DFT results

Calculations on pivalic acid adsorbed on amorphous Si3N4 film surface with NH2 and NH site densities of 4.3 and 4.3 nm⁻², respectively (1.16 nm² cell) with HSE06-D3(BJ)//r²SCAN+rVV10 (remark: not checked against measurements; one patch of a glass that a learned potential made; the slab has a lower form) yield an adsorption energy of the intact molecule, negative when bound of -1.09 eV. With ωB97X-D3(BJ), we obtain for gaseous Fe(PF3)2 (name: bis(trifluorophosphine)iron) a net Hirshfeld charge on the Fe atom of 0.11 e, a Hirshfeld charge on each trifluorophosphine ligand of -0.06 e, a Hirshfeld spin on Fe of 2.11 and a Hirshfeld spin population on each trifluorophosphine ligand of -0.06. Calculations on an isolated neutral I–W atom pair (lowest electronic state found, relative to the separate atoms) with scalar-relativistic ωB97M-V (remark: not checked against measurements) yield an energy relative to the separated atoms at R = 0.4 Å of 8447.2 eV, an energy relative to the separated atoms at R = 0.45 Å of 5843.5 eV, an energy relative to the separated atoms at R = 0.5 Å of 4178.6 eV, an energy relative to the separated atoms at R = 0.6 Å of 2295.2 eV, an energy relative to the separated atoms at R = 0.7 Å of 1316.9 eV and an energy relative to the separated atoms at R = 0.8 Å of 781.3 eV. Calculations on the first transition state in the aqueous cleavage of the Ti-N bond of Ti(OOH)(OH)2-NHTi(OH)3 (a cluster model of titanium nitride in peroxide) by HF (3 further explicit waters, etchant at 1 mol/L, a path on which the metal first binds the new group; at this point: Ti-F forms and H transfer) with B3LYP-D4/C-PCM yield an internuclear distance of the scissile Ti–N bond to the leaving group of 2.078 Å, an imaginary frequency magnitude of 30 cm^-1, a length of the partially formed Ti-F bond of 3.369 Å and a bond angle between the attacking and departing groups of 64 deg. With r²SCAN, we obtain for C on O's site next to interstitial H in alpha-Al2O3 [R-3c] (charge +1, C1 symmetry, local vibrational mode: the 3rd highest of 3, a bend or wag of H across its bond to C) a KE(defect H)/KE(mode) of 0.88, a KE(defect C)/KE(mode) of 0.05, a fractional contribution to the kinetic energy of the mode from one oxygen atom located 1.71 Å from the defect carbon of 0.04 and a polar angle θ of the displacement relative to c (defect H) of 36 deg. With r²SCAN+rVV10, we obtain for the reaction Si-H + NH3 → Si-NH2 + H2 of one molecule with one Si-H bond in hydrogenated amorphous silicon carbonitride (SiCN:H) with 39% H (modelled as Si36N22C28H54) (at one 1.49 Å bond picked as typical, with the attacked Si bonded to 2 H and 2 C, and the leaving H to 1 Si) (remark: barely checked against measurements; the glass is a bond-switching model; probably about 0.2 eV too low, to judge by coupled cluster on molecules) an energy barrier relative to the most stable pre-reaction complex at the bond of 1.99 eV. With PBEsol on r²SCAN+rVV10 geometries, we obtain for La in place of Hf at the 180° domain wall on (010) in polar orthorhombic (Pca21) HfO2 (with the tetragonal pattern reversed and the polar layers in register, which is locally Pbca, charge -1, defect at (0, 0, 0) of the non-polar parent's cell, one defect per 53 Å² of wall, wall moving with oxygen staying in its cation tetrahedron) (remark: not checked against measurements; uncorrected for its images' field, which can attract the wall) an energy barrier for the domain wall to step through the defect in the easier direction of 1.750 eV, a harder-direction activation barrier for a domain-wall step across the defect of 1.837 eV, a maximum cumulative energy rise as the domain wall passes the defect, easier direction of 2.124 eV and an overall energy barrier for the domain wall to pass the defect, harder direction of 2.190 eV. Calculations on the reaction O-H* + Ru(chd)(CO)3 → O-Ru(CO)3(chd·H)* (Ru(chd)(CO)3 = tricarbonyl(1,3-cyclohexadiene)ruthenium) at a full inhibitor layer of acetic acid (bound by AcOH + OH* → C2H3O2* + H2O; 0.7 per nm²) on methylated amorphous SiO2 (a model of SiOCH), with 2.8 Si-CH3 and 1.4 OH per nm² (1.45 nm² cell) with ωB97M-V//r²SCAN+rVV10 (remark: not checked against measurements; a higher saddle may lie on the way; an unconfirmed saddle; one patch of a glass that a learned potential made; the slab may have a lower form) yield a transition-state level, with the zero of energy at the separated reactants of 2.16 eV, an activation energy Ea referenced to the adsorbed state of 2.78 eV and a transition-state energy difference between the inhibited and uninhibited surfaces (inhibited − uninhibited, each at its best site) of 1.60 eV. With r²SCAN, we obtain for an O atom (bonded to 2 In and 1 Ga; 3.50 Å from the defect) at an O vacancy (charge 0; the missing O was bonded to 3 In; nearest metals In at 1.7 Å, In at 1.9 Å, In at 2.6 Å, Ga at 3.4 Å and Ga at 3.5 Å) in indium gallium oxide (amorphous, 1 In per 1 Ga) (remark: not checked against measurements; a learned potential made the glass; with the core hole its sign may differ) an O 1s binding energy shift in the initial-state approximation, relative to the O mean in the pristine film of -0.57 eV and an O 1s binding energy shift in the initial-state approximation, relative to the same atom without the defect of -0.13 eV. Calculations on gaseous [InCl2(OtBu)]2 with PBE0-D3(BJ) yield a r(In-Cl) between the central atom and the ligand of 2.317 Å, a r(In-O) between the central atom and the ligand of 2.102 Å, an intrinsic atomic orbital charge on the central In of 1.08 e, a Bader charge of the central In atom of 1.78 e and a central atom–central atom distance of 3.291 Å. Calculations on the saddle point for the gas-phase RuOF4 + H2O → Ru(OH)2F4 addition (triplet path) with ωB97X-D3(BJ) (remark: spin-contaminated) yield an imaginary frequency magnitude of 1128 cm^-1, a Hirshfeld fragment charge (first reactant) of -0.05 e and a sum of atomic spin populations over the first reactant of 1.96. With r²SCAN+rVV10, we obtain for a short-circuited capacitor of tetragonal P4mm BaTiO3(001) with Rh-terminated RhAl(001) electrodes (16 cation planes thick, ending in TiO2 below and BaO above, CsCl-type RhAl strained to fit the film, abrupt single-domain model, polarized toward the top interface, reached by spontaneous reversal from the opposite polarity) (remark: the same calculation in HSE06 missed its lab check; the electrode is strained by up to 5.7%) an electron SBH at the interface on the tail side of the polarization vector of 0.31 eV, an electron barrier height for polarization directed toward the interface of 0.47 eV, a hole Schottky barrier height with polarization pointing away from the interface of 1.92 eV and an EF − EV at the interface that the polarisation points towards of 1.76 eV.